{"formula": "chromium silicide CrSi2", "sg": "#70", "case": "+2% biaxial strain in the (001) plane", "xc": "DFT-PBEsol", "ΔE vs. the undeformed cell [meV/atom]": 9.102, "average in-plane stress (σ_xx + σ_yy)/2 (tensile > 0) [GPa]": 6.037}
{"formula": "Ba-Ca-Cd compound BaCa4Cd", "sg": "#123", "case": "-1.5% biaxial strain in the (001) plane", "xc": "PET-OMAD-S (machine-learned potential)", "ΔE vs. the undeformed cell [meV/atom]": 1.403, "average in-plane stress (σ_xx + σ_yy)/2 (tensile > 0) [GPa]": -0.394}
{"formula": "antiperovskite Sr3PbO", "sg": "Pm-3m", "case": "+2% biaxial strain in the (110) plane", "xc": "HISS+SOC", "ΔE vs. the undeformed cell [meV/atom]": 7.562, "average in-plane stress (σ_xx + σ_yy)/2 (tensile > 0) [GPa]": 2.108}
{"formula": "gold niobium telluride Au3NbTe4", "sg": "#215", "case": "-3% biaxial strain in the (110) plane, other dimensions held", "xc": "DFT (r2SCAN)", "ΔE vs. the undeformed cell [meV/atom]": 13.78, "average in-plane stress (σ_xx + σ_yy)/2 (tensile > 0) [GPa]": -2.526}
{"formula": "V-Au compound VAu4", "sg": "#139", "case": "-3% biaxial strain in the (001) plane", "xc": "DFT-PBEsol", "remark": "doubtful", "ΔE vs. the undeformed cell [meV/atom]": 12.72}
{"formula": "RbCdIrBr4Cl2", "sg": "#5", "case": "+3.6% biaxial strain in the (100) plane", "xc": "optB88-vdW", "ΔE vs. the undeformed cell [meV/atom]": 4.542, "average in-plane stress (σ_xx + σ_yy)/2 (tensile > 0) [GPa]": 0.613}
{"formula": "magnesium mercury sulfide MgHg2S3", "sg": "#9", "case": "+3.6% uniaxial strain along [010]", "xc": "DFT (r2SCAN)", "ΔE vs. the undeformed cell [meV/atom]": 4.621, "uniaxial stress σ (positive in tension) [GPa]": 1.674}
{"formula": "lead tin selenide Pb3SnSe4", "sg": "#166", "case": "-3% biaxial strain in the (0001) plane, other dimensions held", "xc": "DFT-PBEsol", "ΔE vs. the undeformed cell [meV/atom]": 19.90, "average in-plane stress (σ_xx + σ_yy)/2 (tensile > 0) [GPa]": -4.063}